Simulation summary

We ran r²SCAN on Ni3O6Te [R3, No. 146] ((0001)-plane biaxial strain: -3%, cell clamped out of plane) and found that its mean distance to the nearest neighbour is 1.936 Å, its shortest distance from Te to its first shell of neighbours is 1.901 Å and its longest distance from Te to its first shell of neighbours is 1.951 Å. We ran GGA-PBEsol on an ultrathin sheet of GaInSeTe (-1.2% in-plane biaxial strain) and found that its mean distance to the nearest neighbour is 2.609 Å, its height between the outermost atoms is 5.251 Å, its shortest distance from In to its first shell of neighbours is 2.600 Å and its longest distance from In to its first shell of neighbours is 2.772 Å. When AgBr2In [R3m, No. 160] (cell parameters taken from AuAgBr2) is calculated with GGA-PBEsol, the mean distance to the nearest neighbour is 2.797 Å and the mean distance from the In site to its 4 nearest neighbours is 2.971 Å. When LaGa2 [P6/mmm] (+1% biaxial strain in the (0001) plane, other dimensions held) is calculated with GGA-PBEsol, the mean distance to the nearest neighbour is 2.778 Å, the shortest distance from La to its first shell of neighbours is 3.323 Å and the longest distance from La to its first shell of neighbours is 3.323 Å. When Ba3O9Ti2Zr [P-3m1, No. 164] (sheared by +3% between the [0001] and [1-100] axes) is calculated with GGA-PBEsol, the mean distance to the nearest neighbour is 2.149 Å, the shortest distance from Ba to its first shell of neighbours is 2.810 Å and the longest distance from Ba to its first shell of neighbours is 2.937 Å. When ordered InP0.5Sb0.5 [P-4m2, No. 115] (sheared by +3.6% between the [100] and [001] axes) is calculated with GGA-PBEsol, the mean distance to the nearest neighbour is 2.635 Å, the shortest distance from P to its first shell of neighbours is 2.590 Å and the longest distance from P to its first shell of neighbours is 2.607 Å. We ran PBE+D3(BJ) on Bi2Sb2Se3Te3 [Cm] (+2.25% shear strain between [001] and [010]) and found that its mean distance to the nearest neighbour is 2.897 Å, its shortest distance from Bi to its first shell of neighbours is 2.915 Å and its longest distance from Bi to its first shell of neighbours is 3.164 Å. When As4FeMn3 [Pm, No. 6] (cell parameters taken from Mn3FeP4) is calculated with GGA-PBE, the mean distance to the nearest neighbour is 2.259 Å and the mean distance from the As site to its 8 nearest neighbours is 2.405 Å. We ran GGA-PBE on an ultrathin sheet of CuO2Sn (uniaxial strain ε_yy = +4.5%, y in-plane and ⊥ shortest lattice vector) and found that its mean distance to the nearest neighbour is 2.029 Å, its height between the outermost atoms is 1.500 Å, its shortest distance from O to its first shell of neighbours is 1.924 Å, its longest distance from O to its first shell of neighbours is 2.028 Å and its transverse strain in the plane is -2.208 %. When MnZn3 [Cmmm, No. 65] (cell parameters taken from MnCu3) is calculated with GGA-PBEsol, the mean distance to the nearest neighbour is 2.550 Å and the mean distance from the Zn site to its 12 nearest neighbours is 2.559 Å. When CdZnSSe [P3m1] (+3.38% shear strain between [0001] and [11-20]) is calculated with GGA-PBE, the mean distance to the nearest neighbour is 2.484 Å, the shortest distance from Se to its first shell of neighbours is 2.477 Å and the longest distance from Se to its first shell of neighbours is 2.624 Å. We ran GGA-PBEsol on C3Si [P-4m2] (+2% biaxial strain in the (001) plane, other dimensions held) and found that its mean distance to the nearest neighbour is 1.710 Å, its shortest distance from Si to its first shell of neighbours is 1.844 Å and its longest distance from Si to its first shell of neighbours is 1.844 Å.